DFT results

Pt<sub>2</sub>AgIn<sub>2</sub> (P4/mbm, no. 127) by r2SCAN -> plasma energy ħω_p 6.11 eV, RMS Fermi velocity 9.61 ×10⁵ m/s, ρλ 13.1 ×10⁻¹⁶ Ω m², ω<sub>p</sub>,min 5.53 eV, plasma frequency along the direction where it is highest 7.14 eV, resistivity × MFP along the best axis 9.10 ×10⁻¹⁶ Ω m²
CaGaSn (P3m1, no. 156) by r2SCAN -> plasma energy ħω_p 3.90 eV, RMS Fermi velocity 6.67 ×10⁵ m/s, ρλ 22.5 ×10⁻¹⁶ Ω m², ω<sub>p</sub>,min 3.65 eV, plasma frequency along the direction where it is highest 4.36 eV, resistivity × MFP along the best axis 17.6 ×10⁻¹⁶ Ω m²